Computed values

According to DFT-PBEsol, Ge substituting for Al in Sr3Al2Si2 (C2/m) (1 in 10) has a substitution energy of -0.48 eV.